Calculations on VSiC2 (space group P3m1, no. 156) (uniaxial strain ∥ [11-20]: +1%) with PBEsol yield an electronic DOS in a window of about ±0.4 eV centered on the Fermi energy of 0.383 states/eV per atom, a ΔE vs. the undeformed cell of 1.057 meV per atom and a uniaxial normal stress (compression negative) of 3.042 GPa.

Calculations on Ta3NbAl12 (space group Im-3m) with HSE06 yield a calculated VBM–CBM gap of 0.00 eV.

With PET-OMat-S (machine-learned potential), we obtain for BeHgCuSe3 (space group Imm2, no. 44) a formation energy from the elements of -0.31 eV/atom.

Calculations on Sr2Zn7Al (space group P-4m2, no. 115) with PBEsol+SOC yield an electronic DOS in a window of about ±0.2 eV centered on the Fermi energy of 0.491 states/eV per atom.

With MS0, we obtain for TiN (space group P63/mmc) (at 1.5 GPa) an electronic DOS in a window of about ±0.2 eV centered on the Fermi energy of 0.348 states/eV per atom.

Calculations on Cu3VS3Te (space group R3m) with SevenNet-l3i5 (machine-learned potential) yield an elastic stiffness coefficient c44 of 19.82 GPa, a Poisson's ratio (Voigt–Reuss–Hill average) of 0.311, a vL (polycrystal) of 3.798 km/s, an aggregate shear-wave velocity VS of 1.989 km/s and a θD from elastic constants of 238.8 K.

Calculations on HfTa2N (space group Cmc21) with AM05 yield an electronic DOS in a window of about ±0.2 eV centered on the Fermi energy of 0.592 states/eV per atom.

Calculations on Ba4Mg4AsP3O2 (space group Amm2, no. 38) ((010) plane strained biaxially by -3%) with HSE06 yield a calculated smallest direct gap of 0.789 eV and an average in-plane stress (tensile positive) of -4.502 GPa.

Calculations on C16H12N2O8PtS4 (space group P-1, no. 2) with r²SCAN+D3(BJ) yield a lowest optical phonon frequency at Γ (imaginary shown as negative) of 51.09 cm⁻¹.

With r2SCAN, we obtain for Na2Zn2AsP (space group P-4m2, no. 115) a K0 of 52 GPa.

With SevenNet-0 (machine-learned potential), we obtain for Mg7Zn (space group P-6m2, no. 187) (uniaxial strain ∥ [1-100]: +0.5%) a mean atomic volume of 21.7 Å³ per atom.

With rMS-RPBEl, we obtain for FePt6Ag (space group P4/mmm, no. 123) a calculated VBM–CBM gap of 0.00 eV.

Calculations on FeGaAl (space group I4mm, no. 107) (at 8 GPa) with PBE0 yield a mean atomic volume of 11.9 Å³ per atom.

With LDA, we obtain for FeAgO4 (space group I-4, no. 82) ((100) plane strained biaxially by +0.8%) an electronic DOS in a window of about ±0.2 eV centered on the Fermi energy of 0.634 states/eV per atom, a near-EF spin polarization of 62.32 % and a largest atomic spin magnetic moment of 0.606 Bohr magnetons.

Calculations on Ga2SiGeO6 (space group P31m, no. 157) (at 9 GPa) with PBEsol yield a directional harmonic mean hole mass ⟨1/mh*⟩⁻¹ of 0.926 m0.

With HSE06, we obtain for Pd5AuC2 (space group C2, no. 5) a formation energy from the elements of 0.20 eV/atom.